First-principles data

| Formula | Symmetry | System | Functional | Result |
|---|---|---|---|---|
| GaAl2NP2 | Imm2, no. 44 | - | PBEsol | shear modulus (Hill average) 57.36 GPa; Young's modulus (Hill average) 145.7 GPa; Poisson's ratio (Hill average) 0.270; longitudinal speed of sound in a polycrystal 7.416 km/s; transverse speed of sound in a polycrystal 4.164 km/s; elastic Debye temperature 539.7 K |
| Zn3Sb2O6 | P21/c, no. 14 | - | PBEsol | electron effective mass 1.82 electron masses |
| YCu2Ga2 | P4/nmm | (100) surface, 4.0 Å film | r²SCAN+SOC | work function 4.15 eV |
| ThPtIn | P-62m, no. 189 | (10-10) facet, 19.5 Å slab | HSE06 | work function 3.23 eV |
| Mg2SeTe | P4/mmm, no. 123 | (110) facet, 8.6 Å slab | r2SCAN | ionization energy 5.48 eV |
| Ca2Ag | - | (10-10) film, about 7 Å thick, with Sr for the outermost Ca | HSE06 | work function 2.48 eV |
| MgZr4Cu | P4/mmm | - | EAM (force field) | lowest optical phonon at the zone centre (negative if imaginary) 77.97 cm⁻¹ |
| Sr2PbO4-type Cd2SnO4 | - | substitutional Ru impurity at the Sn site, 1 out of 4 | AM05 | net spin moment of the cell 2.063 μB; largest spin moment on one atom 1.483 μB |